Task: estimate the HSE06 hybrid DFT result for the gallium–vacancy complex (Ga_Al–V_N) in wurtzite AlN (net spin 0 μB at charge +1 and 1 μB at charge 0) (remark: such barriers missed their lab check, and real ones can be far lower).
Answer: Marcus electron-capture barrier, q = +1 0.13 eV

Q: What does r2SCAN meta-GGA give for the hydrogen–oxygen complex (H_i–O_i) in baddeleyite-type HfO2 (net spin 1 μB at charge -2 and 0 μB at charge -3, in a metastable form at charge -3) (remark: one charge is never the lowest (negative U); the pair isn't bound at some charges; the carrier changes its orbital on the way; one vibration describes it poorly; the host also self-traps holes; from an extrapolated curve; such barriers missed their lab check, and real ones can be far lower)?
A: The hole capture barrier from Marcus theory (initial charge state -3) is 0.01 eV.

Q: What does HISS give for a molybdenum dopant on a titanium site in rutile TiO2 (net spin 1 μB at charge +1 and 2 μB at charge 0) (remark: depends on the cell's size; such barriers missed their lab check, and real ones can be far lower)?
A: The Marcus electron-capture barrier, q = +1 is 0.02 eV.

Q: What does HISS give for a tungsten dopant on an aluminum site in α-Al2O3 (net spin 1 μB at charge +2 and 2 μB at charge +1) (remark: the carrier changes its orbital on the way; a lower state was found; such barriers missed their lab check, and real ones can be far lower)?
A: The hole capture barrier from Marcus theory (initial charge state +1) is 1.09 eV.

Q: What does DD-r²SCAN give for the phosphorus–hydrogen complex (P_Si–H_i) in α-quartz SiO2 (net spin 1 μB at charge +1 and 0 μB at charge 0, in a metastable form at charge 0) (remark: it has rearranged away from the named sites; one charge is never the lowest (negative U); one vibration describes it poorly; such barriers missed their lab check, and real ones can be far lower)?
A: The Marcus electron-capture barrier, q = +1 is 1.90 eV and the hole capture barrier from Marcus theory (initial charge state 0) is 0.76 eV.

Task: estimate the HSE06 hybrid DFT result for a copper dopant on an yttrium site in C-type Y2O3 (on the Y site with 6 O neighbours at a mean 2.28 Å, net spin 1 μB at charge +1 and 2 μB at charge 0, in a metastable form at charge 0) (remark: such barriers missed their lab check, and real ones can be far lower).
Answer: Marcus electron-capture barrier, q = +1 2.41 eV

Q: What does HISS give for C on O's site in hexagonal La2O3 (P-3m1) (net spin 0 μB at charge +6 and 1 μB at charge +5, in a metastable form at charge +6) (remark: one charge is never the lowest (negative U); an unsure charge correction; other motions may carry the capture; the carrier moves to other atoms on the way, and a lower barrier may exist; such barriers missed their lab check, and real ones can be far lower)?
A: The Marcus electron-capture barrier, q = +6 is 0.02 eV.

Q: What does DD-r²SCAN give for a bismuth dopant on a zinc site in wurtzite ZnO (net spin 1 μB at charge +2 and 0 μB at charge +1) (remark: such barriers missed their lab check, and real ones can be far lower)?
A: The Marcus electron-capture barrier, q = +2 is 1.12 eV, the classical barrier to hole trapping by the defect in charge state +1, from configuration-coordinate curves is 0.00 eV and the hole capture barrier from Marcus theory (initial charge state +1) is 0.00 eV.

Task: estimate the DD-r²SCAN result for P on C's site next to interstitial C in 4H-SiC (P63mc) (on the hexagonal site of C, net spin 0 μB at charge +3 and 1 μB at charge +2, in a metastable form at charge +2) (remark: it has rearranged away from the named sites; the pair isn't bound at some charges; such barriers missed their lab check, and real ones can be far lower).
Answer: Marcus electron-capture barrier, q = +3 0.30 eV, classical barrier to hole trapping by the defect in charge state +2, from configuration-coordinate curves 0.29 eV and hole capture barrier from Marcus theory (initial charge state +2) 0.35 eV

Q: What does HISS give for the phosphorus–phosphorus complex (P_Si–P_Si) in β-Si3N4 (net spin 0 μB at charge +2 and 1 μB at charge +1) (remark: one charge is never the lowest (negative U); the pair isn't bound at some charges; other motions may carry the capture; the carrier moves to other atoms on the way, and a lower barrier may exist; such barriers missed their lab check, and real ones can be far lower)?
A: The Marcus electron-capture barrier, q = +2 is 0.07 eV.

Task: estimate the DD-r²SCAN result for an oxygen vacancy in α-quartz GeO2 (P3_121, trigonal) (net spin 0 μB at charge +2 and 1 μB at charge +1) (remark: one charge is never the lowest (negative U); one vibration describes it poorly; an unsure charge correction; from an extrapolated curve; such barriers missed their lab check, and real ones can be far lower).
Answer: Marcus electron-capture barrier, q = +2 0.00 eV and hole capture barrier from Marcus theory (initial charge state +1) 0.05 eV

Q: What does DD-r²SCAN give for tungsten in an interstitial position in zinc blende GaAs (F-43m, cubic) (net spin 3 μB at charge +3 and 2 μB at charge +2) (remark: such barriers missed their lab check, and real ones can be far lower)?
A: The Marcus electron-capture barrier, q = +3 is 2.15 eV, the classical barrier to hole trapping by the defect in charge state +2, from configuration-coordinate curves is 0.03 eV and the hole capture barrier from Marcus theory (initial charge state +2) is 0.03 eV.